DFT results

Formula  Symmetry  Method  Result
CmHCl<sub>2</sub>  R3m  r2SCAN+rVV10  distance to the next valence band of its spin 0.77 eV
ZnAl<sub>4</sub>As<sub>4</sub>Se  R3m  r2SCAN  distance to the next valence band 0.00 eV